Simulation summary

## ScSi2TaO8 in I-4, neutral O_i defect, 24-atom supercell
r²SCAN results
max. displacement of host atoms: 0.826 Å

## Ca2RhPdN in P4/mmm, neutral Pd vacancy, 40-atom cell
r²SCAN results
max. displacement of host atoms: 0.072 Å

## BaCaIr2N2 in P-4m2, neutral Ir interstitial, 24-atom cell
r²SCAN results
max. displacement of host atoms: 0.478 Å

## Ta3WS7Se in Cm, neutral N_i defect, 36-atom supercell
r²SCAN+rVV10 results
max. displacement of host atoms: 0.899 Å

## Hf4Zr3N8 in C2/m, neutral B_i defect, 30-atom supercell
r²SCAN results
max. displacement of host atoms: 0.448 Å

## ZnO in P3m1, neutral H_i defect, 30-atom supercell
r²SCAN results
max. displacement of host atoms: 0.632 Å

## Ba2SrCaSe4 in P2/m, neutral Ba_i defect, 32-atom supercell
r²SCAN results
max. displacement of host atoms: 2.645 Å

## Hf3Zr3Nb2N8 in C2/m, neutral C_i defect, 48-atom supercell
r²SCAN results
max. displacement of host atoms: 0.336 Å

## VGa2O4 in Imma, neutral O_i defect, 28-atom supercell
r²SCAN results
max. displacement of host atoms: 0.420 Å

## Ag10In3SnSb2 in Pm, neutral V_In defect (next to 12 Ag), 32-atom supercell
r²SCAN results
max. displacement of host atoms: 2.614 Å

## ordered Cs0.5Na0.5C in Pbcm, neutral H_i defect, 32-atom supercell
r²SCAN results
max. displacement of host atoms: 0.206 Å

## ScZrPd4Ga2 in P-6m2, neutral Zr interstitial, 32-atom cell
r²SCAN results
max. displacement of host atoms: 1.494 Å

## Sr2NiPoO6 in C2/m, neutral V_O defect (5-fold site), 30-atom supercell
r²SCAN results
max. displacement of host atoms: 0.327 Å

## SrRu2P2 in I4/mmm, neutral B_i defect, 25-atom supercell
r²SCAN results
max. displacement of host atoms: 0.079 Å

## AgCd2AlSe4 in I-42m, neutral Kr_i defect, 32-atom supercell
r²SCAN results
max. displacement of host atoms: 1.911 Å

## Sr2NbO4 in I4/mmm, neutral V_O defect (next to 1 Nb), 35-atom supercell
r²SCAN results
max. displacement of host atoms: 0.171 Å